[transition-state theory on rev-vdW-DF2//r2SCAN+rVV10 (no better than guessing on published processes)] clean C54 TiSi2(001) versus amorphous SiO2 with 4.1 OH groups per nm², initial uptake of tricarbonyl(trimethylenemethane)ruthenium after the inhibitor 3-hexyne (100 Pa; a layer with a one-molecule gap in each cell wherever it stays), precursor at 10 Pa (remark: this method missed its lab check on sticking probabilities; first steps on ideal surfaces, not a film's selectivity; one patch of a glass that a learned potential made; the limits are for a further step that takes 1 s or no time; the reference surface relaxed to a lower form; the slab has a lower form; this approach missed its lab check on selectivity; uptake on TiSi2(001) is rough): lower limit of the base-10 logarithm of the rate of uptake on TiSi2(001) relative to that on SiO2 at 150 °C = 4.6, lower limit of the base-10 logarithm of the rate of uptake on TiSi2(001) relative to that on SiO2 at 250 °C = 0.9, lower limit of the base-10 logarithm of the rate of uptake on TiSi2(001) relative to that on SiO2 at 350 °C = -1.4, upper limit of the base-10 logarithm of the uptake rate on TiSi2(001) relative to SiO2 at 150 °C = 8.7, upper limit of the base-10 logarithm of the uptake rate on TiSi2(001) relative to SiO2 at 250 °C = 10.3, upper limit of the base-10 logarithm of the uptake rate on TiSi2(001) relative to SiO2 at 350 °C = 11.6